Simulation summary

a Si vacancy near the SiO2/Si0.75Ge0.25(110) interface (Si0.75Ge0.25 strained to Si) (2.9 Å deep in Si0.75Ge0.25 from interface 1, site coordinated by 2 Ge and 2 Si) was studied in TASK (remark: one site in one model; a metastable level in HSE06; includes a wider rearrangement of the stack; the carrier is trapped on other atoms nearby; its rebonding leaves an atom further out short of a bond; not converged with the cell's size; the same calculation in HSE06 missed its lab check), where its Fermi level position above the Si0.75Ge0.25 VBM where the stable charge state changes between 0 and -1 equals 0.66 eV.